compound & space group & theory & remark & result \\
\hline
CaAg$_2$Ge & R-3m, no. 166 & r²SCAN & - & ρ$_{0λ}$ within the basal plane 17.96 10⁻¹⁶ Ω m²; c-axis resistivity–mean free path product 42.77 10⁻¹⁶ Ω m² \\
Cu2InAlOSe3 & No. 1 & GGA-PBEsol & without LO-TO splitting & highest-frequency Γ mode without LO–TO splitting 642 cm-1 \\